Simulation summary

wurtzite-type AlN with zinc substituted on 8.33% and zirconium on 8.33% of the cation sites, single-domain (0001) epitaxial film, +1% biaxial strain, alloy modeled by one Al40Zn4Zr4N48 SQS by DFT-LDA (remark: not checked against measurements) => piezoelectric coefficient e33 2.19 C/m2, piezoelectric coefficient e31 -0.67 C/m2, piezoelectric coefficient e15 -0.30 C/m2, e31,eff of a substrate-clamped thin film -1.61 C/m2
wurtzite AlN:Mg,Hf (12.5 cation% Mg, 12.5 cation% Hf, dopants filling adjacent basal cation planes sequentially), no applied stress or strain, Al36Mg6Hf6N48 cell, mono-domain by r2SCAN meta-GGA (remark: not checked against measurements) => piezoelectric coefficient e33 1.26 C/m2, piezoelectric coefficient e31 -0.45 C/m2, piezoelectric coefficient e15 -0.41 C/m2, e31,eff of a substrate-clamped thin film -0.88 C/m2
wurtzite GaN with Zn on 16.7% of the cation sites and Ti on 16.7% of the cation sites, (0001) film at +2% biaxial strain, one quasi-random Ga32Zn8Ti8N48 cell, single domain by DFT-LDA (remark: not checked against measurements) => piezoelectric coefficient e33 1.51 C/m2, piezoelectric coefficient e31 -0.26 C/m2, piezoelectric coefficient e15 -0.15 C/m2, e31,eff of a substrate-clamped thin film -0.85 C/m2
wurtzite GaN with Sc on 25% of the cation sites, (0001) film at +2% biaxial strain, one quasi-random Ga36Sc12N48 cell, single domain by DFT-LDA (remark: not checked against measurements) => piezoelectric coefficient e33 2.20 C/m2, piezoelectric coefficient e31 -0.44 C/m2, piezoelectric coefficient e15 -0.19 C/m2, e31,eff of a substrate-clamped thin film -1.57 C/m2
wurtzite-type GaN with calcium substituted on 8.33% and hafnium on 8.33% of the cation sites, stress-free, Ga40Ca4Hf4N48 SQS supercell, one configuration, monodomain by HSE06 hybrid DFT (remark: not checked against measurements) => piezoelectric coefficient e33 1.09 C/m2, piezoelectric coefficient e31 -0.44 C/m2, piezoelectric coefficient e15 -0.30 C/m2, e31,eff of a substrate-clamped thin film -0.83 C/m2
wurtzite-type AlN with zinc substituted on 12.5% and silicon on 12.5% of the cation sites, stress-free, Al36Zn6Si6N48 SQS supercell, one configuration, monodomain by r2SCAN+rVV10 (remark: not checked against measurements) => piezoelectric coefficient e33 1.27 C/m2, piezoelectric coefficient e31 -0.55 C/m2, piezoelectric coefficient e15 -0.32 C/m2, e31,eff of a substrate-clamped thin film -0.91 C/m2
polar orthorhombic (Pca21) ZrO2 with Y on 6.25% of the cation sites and compensating vacancies on 1.56% of the O sites, (111) film at 0% biaxial strain, one quasi-random Zr30Y2O63 cell, single domain, axis 1 the long one and 3 along the polarization as counted from fluorite by r2SCAN+rVV10 (remark: not checked against measurements) => piezoelectric coefficient e33 -1.44 C/m2, piezoelectric coefficient e31 -1.23 C/m2, piezoelectric coefficient e32 -1.75 C/m2, piezoelectric coefficient e15 -0.17 C/m2, piezoelectric coefficient e24 0.72 C/m2
wurtzite GaN with In on 33.3% of the cation sites, (0001) film at -2% biaxial strain, one quasi-random Ga32In16N48 cell, single domain by r2SCAN+rVV10 (remark: not checked against measurements) => piezoelectric coefficient e33 0.73 C/m2, piezoelectric coefficient e31 -0.70 C/m2, piezoelectric coefficient e15 -0.48 C/m2, e31,eff of a substrate-clamped thin film -0.91 C/m2